{"compound": "Ni₄ScP₂", "space_group": "#136", "method": "r²SCAN", "theoretical density [g/cm³]": 6.75, "energy above the lowest-energy combination of other phases [meV/atom]": -34, "cohesive energy Ec [eV per atom]": 5.05, "DOS at the Fermi level [per eV per atom]": 0.67}
{"compound": "(0001)-oriented MAX-phase Cr₂GeC surface", "method": "GGA-PBEsol", "E_surf [J/m^2]": 2.0}
{"compound": "MgLu₂Se₄", "space_group": "#227", "method": "r²SCAN", "incompressibility [GPa]": 59}
{"compound": "Ga₂RhFe", "space_group": "#139", "method": "r²SCAN", "incompressibility [GPa]": 166}
{"compound": "PtNiNd₂O₆", "space_group": "#14", "method": "HSE06", "remark": "4f levels left out", "calculated Eg [eV]": 3.5}
{"compound": "Mn₅TeCl₉", "space_group": "#164", "method": "r²SCAN+rVV10", "shear modulus μ [GPa]": 12, "modulus of elasticity in tension [GPa]": 32}
{"compound": "(0001)-oriented ReCu₂Cl₆ surface", "space_group": "#147", "method": "r²SCAN+rVV10", "E_surf [J/m^2]": 0.1}
{"compound": "Sn₂MgY₃", "space_group": "#63", "method": "r²SCAN", "enthalpy of formation [eV per atom]": -0.7}
{"compound": "(101)-oriented SnPb₃AuRb₂Cs surface", "space_group": "#31", "method": "r²SCAN+rVV10", "E_surf [J/m^2]": 0.3}
{"compound": "VCaSi₂O₆", "space_group": "#15", "method": "r²SCAN+U", "theoretical density [g/cm³]": 3.57, "energy above the lowest-energy combination of other phases [meV/atom]": -10}
{"compound": "Ca₂Bi₂AsO₁₂P₂Cl", "space_group": "#1", "method": "r²SCAN", "shear modulus μ [GPa]": 32, "modulus of elasticity in tension [GPa]": 81}
{"compound": "Co3Au", "space_group": "Pbcm", "method": "r²SCAN", "largest atomic magnetic moment [μ_B]": 2.02, "absolute DOS spin polarization at EF [%]": 64}
{"compound": "Pt₂Co₃Fe₃", "space_group": "#38", "method": "r²SCAN", "largest atomic magnetic moment [μ_B]": 3.23, "saturation magnetization [T]": 1.80, "absolute DOS spin polarization at EF [%]": 39, "energy of the lowest non-ferromagnetic order relative to the ferromagnetic state [meV per magnetic atom]": 177}
{"compound": "Mg10MnBi6Te2", "space_group": "Pm", "method": "r²SCAN+rVV10", "largest atomic magnetic moment [μ_B]": 4.34, "saturation magnetization [T]": 0.00, "energy of the lowest non-ferromagnetic order relative to the ferromagnetic state [meV per magnetic atom]": -123}
{"compound": "BaMgS2", "space_group": "I-42d", "method": "r²SCANh", "net magnetization [Bohr magnetons per atom]": 0.0}
{"compound": "Rb3LaF6", "space_group": "P21/c", "system": "(11-2) surface", "method": "r²SCAN", "E_surf [J/m^2]": 0.3}